## CaB₂Se₆ (Cmce)
r2SCAN+rVV10 results
elastic modulus c11: 66.5 GPa
elastic modulus c12: 30.8 GPa
elastic modulus c13: 26.1 GPa
elastic modulus c22: 68.0 GPa
elastic modulus c23: 13.1 GPa
elastic modulus c33: 26.3 GPa

## Au₄AgPd₅ (P4/mmm)
r2SCAN results
elastic modulus c11: 221 GPa
elastic modulus c12: 115 GPa
elastic modulus c13: 151 GPa
elastic modulus c33: 195 GPa
elastic modulus c44: 67.7 GPa
elastic modulus c66: 30.0 GPa

## GaCsS₂-mC16
r2SCAN+rVV10 results
elastic modulus c44: 4.0 GPa
elastic modulus c55: 14.8 GPa
elastic modulus c66: 10.2 GPa
elastic modulus c15: -6.0 GPa
elastic modulus c25: 0.0 GPa
elastic modulus c35: -11.4 GPa

## Zn₂Cu₆Ge (P1̄)
r2SCAN results
elastic modulus c11: 217 GPa
elastic modulus c12: 119 GPa
elastic modulus c13: 90.7 GPa
elastic modulus c22: 212 GPa
elastic modulus c23: 87.6 GPa
elastic modulus c33: 232 GPa

## AlCuTm (P6̄2m)
r2SCAN results
elastic modulus c11: 148 GPa
elastic modulus c12: 57.0 GPa
elastic modulus c13: 80.2 GPa
elastic modulus c33: 121 GPa
elastic modulus c44: 74.5 GPa

## CuIrRhTi (Pmmm)
r2SCAN results
elastic modulus c11: 308 GPa
elastic modulus c12: 195 GPa
elastic modulus c13: 214 GPa
elastic modulus c22: 346 GPa
elastic modulus c23: 170 GPa
elastic modulus c33: 347 GPa

## CuBaSb (P6₃/mmc)
r2SCAN+rVV10 results
elastic modulus c11: 108 GPa
elastic modulus c12: 30.7 GPa
elastic modulus c13: 29.1 GPa
elastic modulus c33: 75.1 GPa
elastic modulus c44: 32.6 GPa

## NiRhSi4 (R-3m)
r2SCAN results
elastic modulus c11: 246 GPa
elastic modulus c12: 132 GPa
elastic modulus c13: 129 GPa
elastic modulus c33: 274 GPa
elastic modulus c44: 51.2 GPa
elastic modulus c14: -25.4 GPa

## AuCo₂Ti₂ (P4/mbm)
r2SCAN results
elastic modulus c11: 275 GPa
elastic modulus c12: 146 GPa
elastic modulus c13: 105 GPa
elastic modulus c33: 224 GPa
elastic modulus c44: 75.5 GPa
elastic modulus c66: 95.2 GPa

## CrMoP₂ (P6₃/mmc)
r2SCAN results
elastic modulus c11: 224 GPa
elastic modulus c12: 56.9 GPa
elastic modulus c13: 102 GPa
elastic modulus c33: 294 GPa
elastic modulus c44: 156 GPa

## C₈H₁₇NO₂ (P2₁)
r2SCAN+rVV10 results
elastic modulus c11: 45.9 GPa
elastic modulus c12: 15.1 GPa
elastic modulus c13: 6.7 GPa
elastic modulus c22: 24.6 GPa
elastic modulus c23: 6.2 GPa
elastic modulus c33: 30.0 GPa

## C₆H₁₁N₂O₄P (P1̄)
r2SCAN+rVV10 results
elastic modulus c11: 30.3 GPa
elastic modulus c12: 7.8 GPa
elastic modulus c13: 8.4 GPa
elastic modulus c22: 35.2 GPa
elastic modulus c23: 4.7 GPa
elastic modulus c33: 32.7 GPa

## Fe2Pd7Pt2 (P-1)
r2SCAN results
elastic modulus c24: 12.3 GPa
elastic modulus c25: -11.1 GPa
elastic modulus c26: 29.0 GPa
elastic modulus c34: 3.5 GPa
elastic modulus c35: 25.9 GPa
elastic modulus c36: -6.5 GPa

## K4OsO4 (C2/m)
r2SCAN results
elastic modulus c11: 55.0 GPa
elastic modulus c12: 20.9 GPa
elastic modulus c13: 22.3 GPa
elastic modulus c22: 95.9 GPa
elastic modulus c23: 13.4 GPa
elastic modulus c33: 71.0 GPa

## ZnNi₄Co₂ (C2/m)
r2SCAN results
elastic modulus c46: 7.3 GPa

## NiSO3·6H2O (R3)
r2SCAN+U+rVV10 results
elastic modulus c15: 4.2 GPa

## Sr2RhF7 (P21/c)
r2SCAN results
elastic modulus c11: 88.4 GPa
elastic modulus c12: 54.4 GPa
elastic modulus c13: 53.3 GPa
elastic modulus c22: 107 GPa
elastic modulus c23: 60.7 GPa
elastic modulus c33: 76.3 GPa

## rubidium zinc bromide (P2₁/c)
r2SCAN+rVV10 results
elastic modulus c44: 6.5 GPa
elastic modulus c55: 4.6 GPa
elastic modulus c66: 6.9 GPa
elastic modulus c15: 0.9 GPa
elastic modulus c25: -1.8 GPa
elastic modulus c35: 0.6 GPa

## WGdO₄Cl (C2/m)
r2SCAN results
elastic modulus c46: 3.8 GPa

## Sn₂InMnSe₅ (Cmc2₁)
r2SCAN+rVV10 results
elastic modulus c11: 78.6 GPa
elastic modulus c12: 15.1 GPa
elastic modulus c13: 23.5 GPa
elastic modulus c22: 26.8 GPa
elastic modulus c23: 11.8 GPa
elastic modulus c33: 35.7 GPa

## BaInSn3 (Cmcm)
r2SCAN results
elastic modulus c44: 17.0 GPa
elastic modulus c55: 10.7 GPa
elastic modulus c66: 13.0 GPa

## C₈H₂₀Cl₄N₂Pb (P2₁/c)
r2SCAN+rVV10 results
elastic modulus c11: 21.8 GPa
elastic modulus c12: 12.4 GPa
elastic modulus c13: 10.7 GPa
elastic modulus c22: 26.0 GPa
elastic modulus c23: 14.7 GPa
elastic modulus c33: 27.8 GPa

## Al₂AuAgTe₄ (I4̄)
r2SCAN+rVV10 results
elastic modulus c16: -0.4 GPa

## SnPtBa (P2₁3)
r2SCAN results
elastic modulus c11: 77.9 GPa
elastic modulus c12: 47.1 GPa
elastic modulus c44: 19.3 GPa

## Nd₂CoS₂O₁₄Te₂ (P1̄)
r2SCAN+U results
elastic modulus c24: -1.8 GPa
elastic modulus c25: -7.9 GPa
elastic modulus c26: -3.6 GPa
elastic modulus c34: 9.9 GPa
elastic modulus c35: -3.9 GPa
elastic modulus c36: 10.3 GPa

## In₃Pt₂Ti₂Sc (Amm2)
r2SCAN results
elastic modulus c44: 57.2 GPa
elastic modulus c55: 64.2 GPa
elastic modulus c66: 65.2 GPa

## La5NbN6 (C2/m)
r2SCAN results
elastic modulus c11: 252 GPa
elastic modulus c12: 101 GPa
elastic modulus c13: 89.5 GPa
elastic modulus c22: 241 GPa
elastic modulus c23: 86.1 GPa
elastic modulus c33: 261 GPa

## Ti6RhGe2 (P-62m)
r2SCAN results
elastic modulus c11: 232 GPa
elastic modulus c12: 89.8 GPa
elastic modulus c13: 113 GPa
elastic modulus c33: 155 GPa
elastic modulus c44: 86.2 GPa

## Hf₃Ag₃S₈ (R3̄m)
r2SCAN results
remark: elastically unstable
elastic modulus c11: 117 GPa
elastic modulus c12: 58.5 GPa
elastic modulus c13: 51.4 GPa
elastic modulus c33: 101 GPa
elastic modulus c44: -2.8 GPa
elastic modulus c14: 9.4 GPa

## AlTlCs₂F₆ (Fm3̄m)
r2SCAN results
elastic modulus c11: 75.7 GPa
elastic modulus c12: 26.9 GPa
elastic modulus c44: 13.9 GPa

## ZrNb5C4 (C2/m)
r2SCAN results
elastic modulus c44: 139 GPa
elastic modulus c55: 71.7 GPa
elastic modulus c66: 110 GPa
elastic modulus c15: -26.4 GPa
elastic modulus c25: 3.0 GPa
elastic modulus c35: 18.1 GPa

## Mn₂MgSb₄O₁₂ (P1)
r2SCAN+U results
elastic modulus c45: 32.9 GPa
elastic modulus c46: -20.1 GPa
elastic modulus c56: -11.3 GPa